In3GaAl2N6 (#156), +1.5% uniaxial strain along [1-100], other dimensions held by DFT (PBEsol) -> average nearest-neighbor distance 1.986 Å, shortest Ga–neighbor distance in the first coordination shell 1.931 Å, longest Ga–X distance (X = first-shell neighbor) 2.030 Å
Ge6SeTe5 (#8), -1% biaxial strain in the (001) plane by DFT-LDA -> calculated energy gap 0.35 eV
MgNi2O4 (I41/amd) by PBE+U -> largest on-site spin moment 1.170 μB
WMoN2 (#164), -1.5% biaxial strain in the (0001) plane by DFT (r2SCAN) -> near-Fermi-level density of states (DOS, window half-width ≈ 0.2 eV) 0.432 states/eV per atom, mean Fermi velocity ⟨v_F⟩ 7.548 10⁵ m/s
PbRu3O8 (C2/m), -1% uniaxial strain along [001] by GFN1-xTB (tight binding) -> volume 11.8 A^3/atom
MgZnO2 (#166), -1.2% uniaxial strain along [0001] by DFT (PBEsol) -> m_e* 0.26 m_0
GeSnO4 (#65), on the lattice of HfSnO4 by DFT (PBE) -> calculated energy gap 0.00 eV
TaNbSe5 (#25) by HSE06@PBE -> calculated energy gap 1.44 eV
PbAs2Nb2O9 (I4/mmm) by MACE-MPA-0+D3(BJ) (machine-learned potential) -> volume 13.1 A^3/atom
CdHgTe2 (R3m), +3% uniaxial strain along [0001] by Stillinger-Weber (force field) -> volume 34.3 A^3/atom
In5GaN6 (#156), +3% biaxial strain in the (0001) plane by PET-OMat-S (machine-learned potential) -> volume 16.0 A^3/atom
TaNb2CN2 (Immm) by LAK -> near-Fermi-level density of states (DOS, window half-width ≈ 0.2 eV) 0.413 states/eV per atom